VPt4S3Se7 (Cm) by mBEEF → density of states within about 0.4 eV of the Fermi level 0.253 states/eV per atom, spin polarisation near the Fermi level 36.76 %, largest spin moment on one atom 1.839 μB
AgCu2O4 (C2/c), Zn-on-Cu substitution, 1 in 8 by DFT-PBEsol → density of states within about 0.4 eV of the Fermi level 0.400 states/eV per atom
Nb3W3Mo2 (Immm), neutral N at an interstitial site, 32-atom cell by r2SCAN+D3(BJ)-ATM → density of states within about 0.4 eV of the Fermi level 0.462 states/eV per atom
Ru2PtGa4 (I4/mmm) by r2SCAN+rVV10 → density of states within about 0.4 eV of the Fermi level 0.372 states/eV per atom